DFT results

Crystal	Symmetry	System	Functional	Electronic density of states near the Fermi level (within about 0.2 eV) [states/eV per atom]
orthorhombic TiTa$_5$W$_6$ (001) surface	Immm	6.8 Å slab	PBEsol	0.985